p(2×2) asymmetric-dimer model of clean Si(100), recoil ejection of Si from the surface, kick 25° from the outward normal at a random open azimuth to the Si atom, which has 3 Si-Si bonds to the surface and is outermost, 1.18 nm² cell at 0 K by HSE06 on r2SCAN geometries (remark: the same calculation in r2SCAN missed its lab check on differences between elements' cohesive energies) → unrelaxed removal energy of neutral Si (all atoms fixed) 6.47 eV